Computed values

Q: What does LAK with a full core hole on r²SCAN geometries give for the mean spectrum of 8 random O atoms in amorphous Ga-Zn oxide (Ga:Zn = 2:1) (defect-free, quenched sample 6, 1 eV broadening, energy scale calibrated to ZnO's measured peak) (remark: such values missed their lab check; a learned potential made the glass)?
A: The onset of the O K-edge absorption (where the cross-section reaches 0.25 Mb) is 532.65 eV, the centroid of the O K-edge absorption (over 528 to 548 eV) is 538.76 eV and the peak energy of the O K-edge absorption (the only peak) is 534.8 eV.

Q: What does r²SCAN with a full core hole give for an O atom (neighbours Zn at 1.95 Å (which has 3 O), Zn at 1.96 Å (4 O), Zn at 1.98 Å (5 O), Zn at 1.99 Å (4 O); 2.65 Å from the defect) at an O vacancy (charge 0; the missing O was bonded to 1 Ga and 3 Zn; nearest metals Zn at 1.4 Å, Ga at 1.7 Å, Zn at 1.9 Å, Zn at 2.4 Å and Zn at 3.4 Å) in amorphous Ga-Zn oxide (Ga:Zn = 1:2) (1 eV broadening, energy scale calibrated to ZnO's measured peak) (remark: such values missed their lab check; a learned potential made the glass)?
A: The onset of the O K-edge absorption (where the cross-section reaches 0.25 Mb) is 531.95 eV, the centroid of the O K-edge absorption (over 528 to 548 eV) is 538.81 eV, the peak energy of the O K-edge absorption (1st of 3 peaks) is 534.5 eV, the peak energy of the O K-edge absorption (2nd of 3 peaks) is 537.6 eV and the peak energy of the O K-edge absorption (3rd of 3 peaks) is 543.9 eV.

Q: What does LAK with a full core hole on r²SCAN geometries give for an O atom (neighbours Zn at 1.93 Å (which has 4 O), In at 2.05 Å (5 O), In at 2.13 Å (6 O); 3.23 Å from the defect) at an O vacancy (charge +2; the missing O was bonded to 3 Zn; nearest metals Zn at 2.1 Å, Zn at 2.2 Å, Zn at 2.8 Å, Zn at 2.8 Å and Zn at 3.2 Å) in indium zinc oxide (amorphous, 1 In per 2 Zn) (1 eV broadening, energy scale calibrated to ZnO's measured peak) (remark: such values missed their lab check; a learned potential made the glass)?
A: The onset of the O K-edge absorption (where the cross-section reaches 0.25 Mb) is 531.24 eV, the centroid of the O K-edge absorption (over 528 to 548 eV) is 538.52 eV, the peak energy of the O K-edge absorption (1st of 2 peaks) is 532.7 eV and the peak energy of the O K-edge absorption (2nd of 2 peaks) is 537.7 eV.

Q: What does r²SCAN with a full core hole give for an O atom (neighbours Ga at 1.88 Å (which has 4 O), Ga at 2.02 Å (5 O), In at 2.28 Å (6 O), In at 2.49 Å (6 O)) in amorphous In-Ga-Zn oxide (In:Ga:Zn = 3:2:1) (defect-free, quenched sample 3, 1 eV broadening, energy scale calibrated to ZnO's measured peak) (remark: such values missed their lab check; a learned potential made the glass)?
A: The onset of the O K-edge absorption (where the cross-section reaches 0.25 Mb) is 532.05 eV, the centroid of the O K-edge absorption (over 528 to 548 eV) is 538.10 eV, the peak energy of the O K-edge absorption (1st of 3 peaks) is 534.1 eV, the peak energy of the O K-edge absorption (2nd of 3 peaks) is 536.0 eV and the peak energy of the O K-edge absorption (3rd of 3 peaks) is 539.9 eV.

Q: What does r²SCAN with a full core hole give for an O atom (neighbours Ga at 1.86 Å (which has 4 O), In at 2.25 Å (4 O), Zn at 2.25 Å (4 O), In at 2.29 Å (6 O); 2.45 Å from the defect) at an O vacancy (charge 0; the missing O was bonded to 1 In, 1 Ga and 1 Zn; nearest metals Ga at 1.5 Å, In at 1.7 Å, Zn at 2.0 Å, Ga at 3.1 Å and Zn at 3.5 Å) in amorphous oxide with a metal composition of In:Ga:Zn = 2:1:1 (1 eV broadening, energy scale calibrated to ZnO's measured peak) (remark: such values missed their lab check; a learned potential made the glass)?
A: The onset of the O K-edge absorption (where the cross-section reaches 0.25 Mb) is 531.85 eV, the centroid of the O K-edge absorption (over 528 to 548 eV) is 538.19 eV, the peak energy of the O K-edge absorption (1st of 2 peaks) is 533.7 eV and the peak energy of the O K-edge absorption (2nd of 2 peaks) is 535.3 eV.

Q: What does r²SCAN with a full core hole give for an O atom (neighbours In at 2.08 Å (which has 5 O), In at 2.11 Å (6 O), In at 2.12 Å (6 O)) in indium gallium oxide (amorphous, 3 In per 1 Ga) (defect-free, quenched sample 5, 1 eV broadening, energy scale calibrated to ZnO's measured peak) (remark: such values missed their lab check; a learned potential made the glass)?
A: The onset of the O K-edge absorption (where the cross-section reaches 0.25 Mb) is 531.51 eV, the centroid of the O K-edge absorption (over 528 to 548 eV) is 538.36 eV, the peak energy of the O K-edge absorption (1st of 3 peaks) is 533.2 eV, the peak energy of the O K-edge absorption (2nd of 3 peaks) is 535.7 eV and the peak energy of the O K-edge absorption (3rd of 3 peaks) is 538.4 eV.

Task: estimate the r²SCAN with a full core hole result for an O atom (neighbours Ga at 1.86 Å (which has 5 O), Ga at 1.87 Å (6 O), In at 2.15 Å (6 O)) in indium gallium oxide (amorphous, 2 In per 1 Ga) (defect-free, quenched sample 4, 1 eV broadening, energy scale calibrated to ZnO's measured peak) (remark: such values missed their lab check; a learned potential made the glass).
Answer: onset of the O K-edge absorption (where the cross-section reaches 0.25 Mb) 532.06 eV, centroid of the O K-edge absorption (over 528 to 548 eV) 539.10 eV, peak energy of the O K-edge absorption (1st of 2 peaks) 533.7 eV and peak energy of the O K-edge absorption (2nd of 2 peaks) 541.4 eV

Task: estimate the r²SCAN with a full core hole result for an O atom (neighbours Zn at 1.97 Å (which has 4 O), In at 2.04 Å (6 O), In at 2.09 Å (5 O)) in amorphous oxide with a metal composition of In:Ga:Zn = 2:1:2 (defect-free, quenched sample 6, 1 eV broadening, energy scale calibrated to ZnO's measured peak) (remark: such values missed their lab check; a learned potential made the glass).
Answer: onset of the O K-edge absorption (where the cross-section reaches 0.25 Mb) 531.72 eV, centroid of the O K-edge absorption (over 528 to 548 eV) 538.24 eV, peak energy of the O K-edge absorption (1st of 4 peaks) 533.3 eV, peak energy of the O K-edge absorption (2nd of 4 peaks) 535.2 eV, peak energy of the O K-edge absorption (3rd of 4 peaks) 538.9 eV and peak energy of the O K-edge absorption (4th of 4 peaks) 543.1 eV

Task: estimate the r²SCAN with half a core hole result for an O atom (neighbours In at 2.12 Å (which has 5 O), In at 2.17 Å (5 O), In at 2.22 Å (6 O)) in indium zinc oxide (amorphous, 5 In per 1 Zn) (defect-free, quenched sample 6, 1 eV broadening, energy scale calibrated to ZnO's measured peak) (remark: such values missed their lab check; a learned potential made the glass).
Answer: onset of the O K-edge absorption (where the cross-section reaches 0.25 Mb) 531.13 eV, centroid of the O K-edge absorption (over 528 to 548 eV) 537.86 eV, peak energy of the O K-edge absorption (1st of 2 peaks) 533.3 eV and peak energy of the O K-edge absorption (2nd of 2 peaks) 538.9 eV

Task: estimate the LAK with a full core hole on r²SCAN geometries result for a random O atom in amorphous In-Ga-Zn oxide (In:Ga:Zn = 2:3:1) (defect-free) (remark: such values missed their lab check; a learned potential made the glass).
Answer: onset of the O K-edge absorption (where the cross-section reaches 0.25 Mb, with 1 eV broadening, calibrated to ZnO's measured peak, mean over the 3 sites where it's bonded to 1 In, 1 Ga and 1 Zn) 532.14 eV, centroid of the O K-edge absorption (over 528 to 548 eV, with 1 eV broadening, calibrated to ZnO's measured peak, mean over 64 sites) 538.54 eV, centroid of the O K-edge absorption (over 528 to 548 eV, with 1 eV broadening, calibrated to ZnO's measured peak, lowest of 64 sites) 538.10 eV, centroid of the O K-edge absorption (over 528 to 548 eV, with 1 eV broadening, calibrated to ZnO's measured peak, highest of 64 sites) 539.07 eV, scatter (1σ) of the centroid of the O K-edge absorption (over 64 sites) 0.21 eV and centroid of the O K-edge absorption (over 528 to 548 eV, with 1 eV broadening, calibrated to ZnO's measured peak, mean over the 7 sites where it's bonded to 2 Ga and 1 Zn) 538.66 eV

Q: What does LAK with a full core hole on r²SCAN geometries give for an O atom (neighbours Zn at 1.96 Å (which has 4 O), Zn at 2.05 Å (4 O), In at 2.15 Å (6 O), In at 2.21 Å (6 O)) in amorphous oxide with a metal composition of In:Ga:Zn = 3:1:1 (defect-free, quenched sample 5, 1 eV broadening, energy scale calibrated to ZnO's measured peak) (remark: such values missed their lab check; a learned potential made the glass)?
A: The onset of the O K-edge absorption (where the cross-section reaches 0.25 Mb) is 531.96 eV, the centroid of the O K-edge absorption (over 528 to 548 eV) is 538.28 eV, the peak energy of the O K-edge absorption (1st of 2 peaks) is 534.0 eV and the peak energy of the O K-edge absorption (2nd of 2 peaks) is 537.6 eV.

Q: What does r²SCAN with a full core hole give for an O atom (neighbours Ga at 1.87 Å (which has 4 O), Ga at 1.88 Å (4 O), Zn at 1.91 Å (4 O)) in underdense amorphous InGaZnO4 of density 4.75 g/cm³ (defect-free, quenched sample 5, 1 eV broadening, energy scale calibrated to ZnO's measured peak) (remark: such values missed their lab check; a learned potential made the glass)?
A: The onset of the O K-edge absorption (where the cross-section reaches 0.25 Mb) is 532.72 eV, the centroid of the O K-edge absorption (over 528 to 548 eV) is 538.70 eV, the peak energy of the O K-edge absorption (1st of 3 peaks) is 535.2 eV, the peak energy of the O K-edge absorption (2nd of 3 peaks) is 537.8 eV and the peak energy of the O K-edge absorption (3rd of 3 peaks) is 544.3 eV.